## tetragonal La2ZnSb4 (lanthanum zinc antimonide) (P-4m2, No. 115)
r2SCAN+rVV10 results
magnitude of the Zn quadrupole coupling constant: 3.29 MHz
Zn NQR frequency ν_NQR (highest line): 0.987 MHz

## rhombohedral Na3Ag3ZnF8 (sodium silver zinc fluoride) (R-3m, No. 166)
DFT (r2SCAN) results
m_h* (ab plane): 20 m0
c-axis hole effective mass: 8.1 m0

## cubic Ti3Zn2N (titanium zinc nitride) (P4132, No. 213)
DFT (r2SCAN) results
average Bader volume of Ti: 10.8 Å³
average Bader volume of Zn: 17.6 Å³
average Bader volume of N: 11.8 Å³

## CeNiPdP2 (P4/nmm)
hybrid DFT (HSE06) results
calculated band-gap energy: 0.0 eV

## TaPdTe5 (Cmcm)
r2SCAN+rVV10 results
average volume per atom: 28 A^3/atom

## cubic Zr-Cr-Ni compound ZrCrNi4 (F-43m, No. 216)
DFT (r2SCAN) results
logarithmic volume derivative of the magnetic moment: 0.76
bulk modulus: 180 GPa

## monoclinic Zr6P5 (zirconium phosphide) (C2/m, No. 12)
DFT (r2SCAN) results
(ρλ)_max (worst transport axis): 26.5 ×10⁻¹⁶ Ω m²

## rhombohedral LaBN2 (R-3c, No. 167)
DFT (r2SCAN) results
B/G ratio: 2.59
longitudinal sound velocity: 6.20 km s⁻¹
shear wave velocity: 3.13 km s⁻¹
v_m: 3.51 km s⁻¹
Debye temperature (Θ_D): 443 K
κ_ph,min: 1.3 W/mK

## triclinic CoSn2F6·6H2O (P-1, No. 2)
r2SCAN+U+rVV10 results
calculated smallest direct gap: 3.96 eV
calculated E_gap with SO coupling: 3.94 eV

## Cs2AuCl5 (I4mm)
r2SCAN+rVV10 results
effective mass of electrons: 3.20 m0

## monoclinic Cs3Pu2ZrTe6 (cesium plutonium zirconium telluride) (C2/m, No. 12)
r2SCAN+rVV10 results
average volume per atom: 39 A^3/atom

## tetragonal Rh-Pd-Pt compound RhPd3Pt4 (I4/mmm, No. 139)
DFT (r2SCAN) results
ε″ (interband, 0.5 eV): 159
ε″ (interband, 0.75 eV): 81
ε″ (interband, 1 eV): 54
ε″ (interband, 1.25 eV): 40
ε″ (interband, 1.5 eV): 32
ε″ (interband, 2 eV): 22